crystal  symmetry  method  result
B₅P₂AsSb₂  R3m, #160  PET-MAD-S 1.6 (machine-learned potential)  elastic modulus C44 97.59 GPa; Voigt-Reuss-Hill Poisson ratio ν_VRH 0.177; theoretical Vickers hardness (Hv, empirical model) 16.48 GPa; speed of sound (longitudinal, polycrystalline) 7.503 km s⁻¹; transverse acoustic velocity vT in polycrystalline form 4.699 km s⁻¹; Debye temperature from elastic constants 630.4 K
BiSb₅Te₉  P3m1, #156  rVV10  elastic modulus C44 26.71 GPa; Voigt-Reuss-Hill Poisson ratio ν_VRH 0.255